Calculations on the point defect Sn_Bi (next to 6 S) in monoclinic Bi2Sb2S3Te3 (Cm) (substitution level 1/6) with r2SCAN+D3(BJ) (remark: doubtful) yield a net spin magnetisation per cell of 0.333 Bohr magnetons and a maximum local spin moment of 0.065 Bohr magnetons.
With GGA-PBE, we obtain for a (0001)-oriented surface of hexagonal intermetallic Co3Ga (P63/mmc) (film thickness 8.1 Å) (remark: doubtful: it includes the strain energy of another functional's geometry) a surface formation energy of 1.50 J/m^2.
With r²SCAN, we obtain for orthorhombic SnHfZrSr3O9 (Amm2) (remark: doubtful: it includes the strain energy of another functional's geometry) an enthalpy of mixing ΔH_mix from the Cmmm end members Sr3ZrSn2O9 and Sr3ZrHf2O9 of -5.158 meV atom⁻¹.
With GGA-PBE, we obtain for the point defect V_Sc^{0} (site 1 of 2) in monoclinic yttrium scandium indium nitride Y3Sc2InN6 (Pm) (24-atom simulation cell) (remark: doubtful: the moment doesn't fit the electron count, so bands are partly filled on this k-mesh) a calculated largest gap near EF of 1.002 eV and a calculated HOMO-LUMO energy gap ΔEHL of 0.000 eV.
With GGA-PBEsol, we obtain for a (110)-oriented surface of stishovite (SiO2) (P42/mnm) (film thickness 11.9 Å) a mean NN distance of 1.731 angstrom, a film thickness measured between the outermost atomic centers of 11.34 angstrom and a minimum distance between any two atoms of 1.672 angstrom.
With PET-OMat-S (machine-learned potential), we obtain for the point defect Vac_Ta^{0} in tetragonal tantalum vanadium carbide TaVC2 (P4/mmm) (pure-element reservoirs, 32-atom supercell) a ΔEf of 4.56 eV.
Calculations on monoclinic ruthenium cobalt silicide RuCoSi4 (C2/m) with GGA-PBE (remark: doubtful: it includes the strain energy of another functional's geometry) yield a formation energy of -0.34 eV/atom.
With MACE-MPA-0+D3(BJ) (machine-learned potential), we obtain for Al2SeS (P63mc) a volume of 23.3 Å^3/atom.